formula & system & theory & electron effective mass m* [m₀] \\
\hline
InS & atomically thin sheet, strained +0.5% along both in-plane axes & r²SCAN & 0.38 \\